amorphous SiC:H with a hydrogen content of 42 at.% (simulation cell Si40C44H60), reaction Si-C + H2 → Si-H + H-C of one molecule with one Si-C bond, attack at Si in 4-fold C coordination, breaking a typical 1.89 Å bond to C, which has 2 H and 2 Si nearest neighbors and bond angles of 105°, 107° and 115° with that bond / rev-vdW-DF2 on r2SCAN+rVV10 geometries (remark: the same calculation in r2SCAN+rVV10 missed its lab check on reaction energies; the glass is a bond-switching model) / ΔrE relative to the infinitely separated molecule and glass, negative if exoergic 0.63 eV